Computed values

crystal	space group	case	theory	remark	result
BN	F-43m	C on N's site next to a vacancy of B, charge 0, spin 1, about C3v symmetry, nucleus: N with 3 B at 1.53 Å, with the most spin, mean of 3 alike	r2SCAN on HSE06 geometries	in a test radical the isotropic part was over 25% off the all-electron value	¹⁴N isotropic hyperfine coupling constant 30.5 MHz; ¹⁴N anisotropic hyperfine constant b (A∥ = a + 2b) 14.6 MHz
aluminum nitride AlN	-	B(Al)–v(N) center, charge 0, spin 1/2, about Cs symmetry, nucleus: N with 1 B at 1.60 Å and 3 Al at 1.90 to 1.94 Å, 1.6 Å from the atom with the most spin	r2SCAN on HSE06 geometries	in a test radical the isotropic part was over 25% off the all-electron value	¹⁴N isotropic hyperfine coupling constant 16.9 MHz; ¹⁴N anisotropic hyperfine constant b (A∥ = a + 2b) 1.84 MHz
gallium nitride GaN	-	Cd(Ga)–In(Ga) center, charge 0, spin 1/2, about Cs symmetry, nucleus: N with 2 Ga at 1.89 Å, 1 In at 2.11 Å and 1 Cd at 2.14 Å, 3.39 Å from the atom with the most spin	DD-PBE0 on HSE06 geometries	-	¹⁴N isotropic hyperfine coupling constant 6.45 MHz; ¹⁴N anisotropic hyperfine constant b (A∥ = a + 2b) 7.79 MHz; ¹⁴N nuclear quadrupole coupling constant 0.90 MHz; net spin within the atom's Voronoi cell 0.153 electrons